First-principles data

With CCSD(T)//ωB97X-D3(BJ), we obtain for the gas-phase dissociative ionization e⁻ + CuCp(C2H4) → CuCp + C2H4⁺ + 2 e⁻ (remark: not checked against measurements) a thermodynamic energy threshold E_thr at 0 K of 12.40 eV.
With r²SCAN, we obtain for an O atom (bonded to 1 Ga and 2 Zn; to 1 Ga and 3 Zn without the defect; 3.67 Å from the defect) at interstitial H (charge +1; as a hydroxyl; nearest metals Zn at 2.4 Å, Zn at 2.4 Å, Zn at 2.5 Å, Zn at 2.6 Å and Zn at 2.8 Å) in amorphous gallium zinc oxide with an atomic Ga:Zn ratio of 1:5 (remark: such values missed their lab check; a learned potential made the glass; includes a lasting rearrangement of the glass; the sign means little, as η is near 1) a NQCC C_Q for ¹⁷O of -4.02 MHz and a ηQ of 0.97.
Calculations on the surface reaction CH3OH_ads → CH2OH_ads + H_ads on Ru(0001) with 2.0 × 10¹⁴ cm⁻² of preadsorbed CH2CHCHCH2 (lateral cell area: 1.02 nm²) with rev-vdW-DF2 (remark: this method missed its lab check on clean surfaces' barriers; any barrier to entering the layer is left out) yield a transition-state energy referenced to the vapor-phase reactant of 0.14 eV.
Calculations on the reaction CHCHCHCCHCH* + O* → CHCHCCHCCH* + OH* on Rh(100) with RPBE//rev-vdW-DF2 (remark: not checked against measurements) yield a reaction energy relative to isolated adsorbed species, without coadsorbate interactions of -0.27 eV.
With RPBE on PBEsol geometries, we obtain for interstitial S at the 1/2⟨111⟩ screw dislocation in Nb (Im-3m) (Burgers vector 1/2⟨111⟩, line along ⟨111⟩, one defect per 8.5 Å of line) (remark: the same calculation in r2SCAN missed its lab check in other metals) a defect–dislocation binding energy, positive for attraction of 0.54 eV.
With r²SCAN+rVV10, we obtain for the band of the wag of CH2 bonded to two C (mixed with the C-C stretch of CH bonded to two C and Ru; bend of CH bonded to two C and Ru; one mode per cell) at the reacting site before the step O-Ru(EtCp)* + N2H4 → O-Ru(NHNH2)* + EtCpH (earlier: Ru(EtCp)(dmpd) binds at O-H and loses dmpd as Hdmpd; dmpd = 2,4-dimethylpentadienyl) on OH-terminated α-cristobalite SiO2(101) with 4.9 single Si-OH groups per nm² (A_cell = 1.6 nm²) (remark: not checked against measurements) a per-cell infrared absorption intensity for light polarized normal to the surface of 0.2 km/mol.
With PBEsol, we obtain for Ag_5/RuAl(110) (clean surface) (no reaction with the surface) (remark: the same calculation in r2SCAN+rVV10 missed its lab check) a ΔE(upright or heaped − flat-lying) of 0.53 eV.
With r²SCAN+rVV10, we obtain for the reaction Zn-O + CH3OH → Zn-OCH3 + H-O of one molecule with one Zn-O bond in amorphous phase of Zn2SiO4 (zinc–oxygen bond of 2.11 Å taken as representative, attacked zinc with 4 O neighbours, leaving oxygen bonded to 1 Si and 3 Zn at 83°, 85° and 125° to the bond, with the molecule nearby before it reacts) (remark: a learned potential made the glass; other bonds change too) a Zn–O distance for the scissile bond (attacked to departing atom) of 2.12 Å, a Zn(attacked)–O(molecule) distance of 3.76 Å, a distance between the attacking molecule's oxygen and the transferring hydrogen of 1.03 Å and a distance of the transferred hydrogen atom from the leaving oxygen atom of 4.40 Å.
Calculations on a Ga atom (bonded to 4 O at 1.85 to 1.87 Å) in amorphous In-Ga-Zn-O (In:Ga:Zn = 1:3:2) (pristine, quenched model 8) with LAK on r²SCAN geometries (remark: such values missed their lab check; a learned potential made the glass) yield a nuclear quadrupole coupling constant C_Q of ⁷¹Ga of -10.9 MHz.
Calculations on an Ir-on-Ge substitution (Ir_Ge) in argutite (GeO2) (lowest-energy configuration for each charge state) with HSE06 (remark: not checked against measurements) yield a ΔV_rel (q = +1, EF = EV) of 4.2 Å³ and a relaxation volume at charge +1, Fermi level at the bottom of the conduction band of 12.7 Å³.
With r²SCAN on r²SCAN+rVV10 geometries, we obtain for an N atom (bonded to 2 N) of intact adsorbed benzotriazole on clean Ge(100)-p(2×2) with buckled dimers (surface coverage 0.78 nm⁻²) a ground-state q_Bader(N) of -0.03 e.
Calculations on aqueous-phase oxidation of the Ge-H bond in the Ge(GeH3)2(OH)-H cluster model of Ge by the HO2⁻ anion (+3 explicit H2O, 1 M etchant, 1-step oxidation) with ωB97M-V/C-PCM//B3LYP-D4 (remark: this method missed its lab check; probably too high, as this functional overestimates saddles with a long O-O bond) yield a ΔG‡ (separated-reactant reference), Ge-O and H-O formation with Ge-H and O-O rupture and H transfer, 25 °C of 109.0 kJ mol⁻¹.